First-principles data

crystal; system; functional; remark; initial-state O 1s core-level shift (CLS) from the mean O binding energy in the defect-free film [eV]; O 1s binding energy shift without final-state effects, relative to the same atom in the absence of the defect [eV]
a-InGaZnO4 (cooling rate 3 K/ps); "O atom (bonded to 1 Ga and 2 Zn; 3.88 Å from the defect) at an O vacancy holding one H (charge +1; as H on metal; the missing O was bonded to 1 Ga and 3 Zn; nearest metals Ga at 1.8 Å, Zn at 1.9 Å, Zn at 2.9 Å, Zn at 3.1 Å and Ga at 3.3 Å)"; DFT-r2SCAN; "not checked against measurements; a learned potential made the glass; includes a lasting rearrangement of the glass; without the cell's charged background, about 0.2 eV higher per unit of positive charge; with the core hole its sign may differ"; -0.05; 0.01